Simulation summary

| compound | case | theory | remark | NQCC C_Q for ¹⁷O [MHz] |
|---|---|---|---|---|
| amorphous In-Ga mixed oxide with a molar In-to-Ga ratio of 3:1 | O atom (bonded to 3 In and 1 Ga; 3.78 Å from the defect) at an O vacancy holding two H (charge 0; as two H on metals; the missing O was bonded to 3 In and 1 Ga; nearest metals In at 2.1 Å, Ga at 2.2 Å, In at 2.3 Å, In at 2.4 Å and In at 3.3 Å) | HSE06 on r2SCAN geometries | such values missed their lab check; a learned potential made the glass | 1.77 |